Calculated properties

When Mg3HgS4 (space group P-43m) is calculated with PBEsol (remark: doubtful), the directional harmonic mean hole mass ⟨1/mh*⟩⁻¹ is 0.524 m0. We ran optB86b-vdW on Ba2Y2O5 (space group C2/m) (-3% strain applied along the [100] axis) and found that its calculated bandgap energy is 2.8 eV. When Cd2OTe (space group I-42d) (+3% biaxial strain in the (001) plane) is calculated with PBEsol, the DOS within ~0.2 eV of EF is 0.169 states/eV per atom, the strain energy Es is 3.687 meV per atom and the half-trace of the in-plane stress tensor (compression negative) is 0.788 GPa. We ran BLYP on MnCo2Zn4 (space group R-3m) and found that its magnetization M is 0.6 μB/atom. When Y2Co2RhSn (space group C2/m) (cell parameters taken from Y2Co2RhGe) is calculated with PBEsol+SOC, the DOS within ~0.2 eV of EF is 0.839 states/eV per atom. We ran AM05 on Pd5Sn (space group C2) and found that its formation energy from the elements is -0.4 eV per atom. We ran PBEsol on Ag2GeSeTe2 (space group Cmc21) and found that its formation energy from the elements is 0.0 eV per atom. When SrCu3Ag2 (space group P6/mmm) is calculated with PBEsol, the ρ × λ parallel to the c axis is 7.922 10⁻¹⁶ Ω m², the isotropic Poisson ratio (VRH) is 0.326, the longitudinal sound speed in the polycrystalline material is 4.147 km/s, the S-wave velocity of the polycrystalline material is 2.105 km/s and the θD from the mean sound velocity is 270.2 K. When BeMg2Zn2Te5 (space group R3m) (-2.4% strain applied along the [1-100] axis) is calculated with PBEsol (remark: without LO-TO splitting), the ω_max(Γ) is 471 cm⁻¹. We ran r2SCAN on BaSe3 (space group P-421m) (+1.2% uniaxial strain along [100]) (remark: without LO-TO splitting) and found that its ω_max(Γ) is 254 cm⁻¹. When lithium zinc arsenide (space group P6_3/mmc) is calculated with PET-OMAD-S (machine-learned potential) (remark: without LO-TO splitting), the ω_max(Γ) is 309 cm⁻¹. When barium zincate (space group P3_121) (-3% [1-100] uniaxial strain, lateral dimensions fixed) is calculated with rigid-ion Morse (force field), the wavenumber of the lowest-lying optical phonon at the Brillouin zone centre (negative if imaginary) is 90.06 cm⁻¹.